crystal, case, method, remark, mean ICOHP for F-Si pairs where the added F binds to 1 Si [eV], average F–Si ICOBI of added F atoms coordinated to 1 Si
"mixed Cl/F-terminated Si(111), made from the one-Cl-per-top-Si-atom surface by replacing 5.2 Cl per nm² with F", 1.15 nm² surface cell, r2SCAN+rVV10, from a provisional projection, -8.12, 0.67
"Si₀.₅Ge₀.₅(100)-(2×1), with one H on each dimer atom, after replacing 0.8 H per nm² by F", 1.23 nm² surface cell, r2SCAN+rVV10, from a provisional projection; one random arrangement of the alloy, -7.96, 0.65